DFT results

When MoFe2Pt5 in Pbam is calculated with r2SCAN, the enthalpy of formation is -0.28 eV per atom.

When Sr2FeNpO6 in P2_1/c is calculated with r²SCAN+U, the enthalpy of formation is -3.01 eV per atom.

When La6RhP2S3 in C2/m is calculated with r²SCAN+rVV10, the enthalpy of formation is -1.95 eV per atom.

We ran r2SCAN on NaBaFeH6 in F-43m and found that its enthalpy of formation is -0.33 eV per atom.

We ran r²SCAN+rVV10 on Li3Tl3ZnBr8 in R-3m and found that its enthalpy of formation is -1.23 eV per atom.

When KBaCrO4 in Pnma is calculated with r²SCAN+U, the enthalpy of formation is -2.45 eV per atom.

We ran r2SCAN on Sc4CoPd2Zn in R-3m and found that its enthalpy of formation is -0.61 eV per atom.

When Ag2GeTeO6 in P-31c is calculated with r2SCAN, the enthalpy of formation is -1.03 eV per atom.

We ran r2SCAN on Ho4Ni11In20 in C2/m and found that its enthalpy of formation is -0.35 eV per atom.

We ran r2SCAN on Ni5Zn2GeB2 in P4/mbm and found that its enthalpy of formation is -0.22 eV per atom.

When Sc3BrCl7 in Cm is calculated with r²SCAN+rVV10, the enthalpy of formation is -2.36 eV per atom.

When Sr2Pd3Ga4Ge in P-4m2 is calculated with r2SCAN, the enthalpy of formation is -0.67 eV per atom.

We ran r2SCAN on Hf2Pd8P in Immm and found that its enthalpy of formation is -0.73 eV per atom.

When Ti6PdBi in Pm-3 is calculated with r2SCAN, the enthalpy of formation is -0.25 eV per atom.

We ran r²SCAN+rVV10 on EuTh4As5 in C2/m and found that its enthalpy of formation is -1.63 eV per atom.

We ran r2SCAN on Y2Au5Ga3 in Cmc2_1 and found that its enthalpy of formation is -0.65 eV per atom.

We ran r²SCAN+rVV10 on C30H28N2S16 in P-1 and found that its enthalpy of formation is 0.07 eV per atom.

When GdCBr in C2/m is calculated with r²SCAN+rVV10, the enthalpy of formation is -1.27 eV per atom.

We ran r²SCAN+rVV10 on RbAm2Cl6 in P-31m and found that its enthalpy of formation is -2.45 eV per atom.

We ran r²SCAN+U+rVV10 on Rb3CaMn2Br9 in P-3m1 and found that its enthalpy of formation is -1.77 eV per atom.

When CsInGe in P4/nmm is calculated with r2SCAN, the enthalpy of formation is -0.24 eV per atom.

When AgSnGeO5 in C2/c is calculated with r2SCAN, the enthalpy of formation is -1.36 eV per atom.

We ran r2SCAN on KCa2AtO6 in R3 and found that its enthalpy of formation is -1.77 eV per atom.

When Sc4NbZn5 in P4/mmm is calculated with r2SCAN, the enthalpy of formation is -0.31 eV per atom.

When Sr3Pt2Sn3 in C2/m is calculated with r2SCAN, the enthalpy of formation is -0.82 eV per atom.

When Co7Sb2O12 in C2 is calculated with r²SCAN+U, the enthalpy of formation is -1.43 eV per atom.

We ran r2SCAN on CaPt6B3 in Cm and found that its enthalpy of formation is -0.48 eV per atom.

When Sc3Zr2In4 in C2/m is calculated with r2SCAN, the enthalpy of formation is -0.41 eV per atom.

When RuRh2IrGa4 in R-3m is calculated with r2SCAN, the enthalpy of formation is -0.60 eV per atom.

We ran r2SCAN on Mg4NiIr in P4/mmm and found that its enthalpy of formation is -0.21 eV per atom.

We ran r2SCAN on WCoNiRu in Pmmm and found that its enthalpy of formation is 0.02 eV per atom.

We ran r2SCAN on NaInP2O7 in C2 and found that its enthalpy of formation is -2.35 eV per atom.